DFT results

formula & symmetry & functional & remark & result \\
\hline
AlAgGeO4 & I-4 & r2SCAN meta-GGA & - & highest lattice vibrational frequency 924 cm⁻¹; highest zone-centre LO frequency 924 cm⁻¹; mean vibrational frequency 394 cm⁻¹; Debye characteristic temperature from the first moment of the phonon spectrum 756 K; maximum phonon gap width Δω_max 191 cm⁻¹; zero-point vibrational energy 73.3 meV atom⁻¹ \\
Fe2Zr3Sc2 & C2/m & r2SCAN meta-GGA & - & highest lattice vibrational frequency 228 cm⁻¹; mean vibrational frequency 156 cm⁻¹; Debye characteristic temperature from the first moment of the phonon spectrum 299 K; maximum phonon gap width Δω_max 0 cm⁻¹; zero-point vibrational energy 28.9 meV atom⁻¹; specific isochoric heat capacity c_v at T = 298 K 0.349 kJ/(kg K) \\
MgSr2TeO6 & C2/m & r2SCAN meta-GGA & - & highest lattice vibrational frequency 782 cm⁻¹; highest zone-centre LO frequency 774 cm⁻¹ \\
Ni2Zn3Si & Fd-3m & r2SCAN meta-GGA & - & highest lattice vibrational frequency 456 cm⁻¹; mean vibrational frequency 189 cm⁻¹; Debye characteristic temperature from the first moment of the phonon spectrum 362 K; maximum phonon gap width Δω_max 110 cm⁻¹; zero-point vibrational energy 35.1 meV atom⁻¹; specific isochoric heat capacity c_v at T = 298 K 0.404 kJ/(kg K) \\
InCd2AgSe4 & I-42m & r2SCAN+rVV10 & - & highest lattice vibrational frequency 224 cm⁻¹; highest zone-centre LO frequency 224 cm⁻¹; mean vibrational frequency 124 cm⁻¹; Debye characteristic temperature from the first moment of the phonon spectrum 237 K; maximum phonon gap width Δω_max 23 cm⁻¹; zero-point vibrational energy 23.0 meV atom⁻¹ \\
Mn3MgTe4 & P-4m2 & r2SCAN+rVV10 & - & highest lattice vibrational frequency 297 cm⁻¹; highest zone-centre LO frequency 294 cm⁻¹; mean vibrational frequency 136 cm⁻¹; Debye characteristic temperature from the first moment of the phonon spectrum 260 K; maximum phonon gap width Δω_max 54 cm⁻¹; zero-point vibrational energy 25.2 meV atom⁻¹ \\
MnSc2HfS6 & R3 & r2SCAN meta-GGA & - & highest lattice vibrational frequency 383 cm⁻¹; highest zone-centre LO frequency 376 cm⁻¹; mean vibrational frequency 206 cm⁻¹; Debye characteristic temperature from the first moment of the phonon spectrum 396 K; maximum phonon gap width Δω_max 0 cm⁻¹; zero-point vibrational energy 38.4 meV atom⁻¹ \\
UMg2Na3Te6 & C2/m & r2SCAN+rVV10 & may be too low, without LO-TO splitting & highest lattice vibrational frequency 215 cm⁻¹ \\
Cu3AsS4 & I-42m & r2SCAN meta-GGA & may be too low, without LO-TO splitting & highest lattice vibrational frequency 350 cm⁻¹ \\
Rb2V3O8 & P4bm & r2SCAN+U & - & highest lattice vibrational frequency 1051 cm⁻¹; highest zone-centre LO frequency 1047 cm⁻¹; mean vibrational frequency 361 cm⁻¹; Debye characteristic temperature from the first moment of the phonon spectrum 693 K; maximum phonon gap width Δω_max 197 cm⁻¹; zero-point vibrational energy 67.2 meV atom⁻¹ \\
Cu2PdO4 & P-1 & r2SCAN meta-GGA & may be too low, without LO-TO splitting & highest lattice vibrational frequency 617 cm⁻¹ \\
monoclinic GeP & C2/m & r2SCAN+rVV10 & - & highest lattice vibrational frequency 386 cm⁻¹; highest zone-centre LO frequency 384 cm⁻¹; mean vibrational frequency 241 cm⁻¹; Debye characteristic temperature from the first moment of the phonon spectrum 462 K; maximum phonon gap width Δω_max 31 cm⁻¹; zero-point vibrational energy 44.8 meV atom⁻¹ \\
CdCa2Sb2 & Pnma & r2SCAN+rVV10 & - & highest lattice vibrational frequency 238 cm⁻¹; highest zone-centre LO frequency 238 cm⁻¹; mean vibrational frequency 121 cm⁻¹; Debye characteristic temperature from the first moment of the phonon spectrum 233 K; maximum phonon gap width Δω_max 0 cm⁻¹; zero-point vibrational energy 22.5 meV atom⁻¹ \\
SnCdCu2Se2S2 & Fmm2 & r2SCAN meta-GGA & may be too low, without LO-TO splitting & highest lattice vibrational frequency 325 cm⁻¹ \\
HoKRb2F6 & P2_1/c & r2SCAN meta-GGA & - & highest lattice vibrational frequency 480 cm⁻¹; mean vibrational frequency 179 cm⁻¹; Debye characteristic temperature from the first moment of the phonon spectrum 343 K; maximum phonon gap width Δω_max 128 cm⁻¹; zero-point vibrational energy 33.3 meV atom⁻¹; specific isochoric heat capacity c_v at T = 298 K 0.469 kJ/(kg K) \\
MnRbO4 & Pnma & r2SCAN meta-GGA & - & highest lattice vibrational frequency 1027 cm⁻¹; highest zone-centre LO frequency 1027 cm⁻¹; mean vibrational frequency 371 cm⁻¹; Debye characteristic temperature from the first moment of the phonon spectrum 711 K; maximum phonon gap width Δω_max 500 cm⁻¹; zero-point vibrational energy 68.9 meV atom⁻¹ \\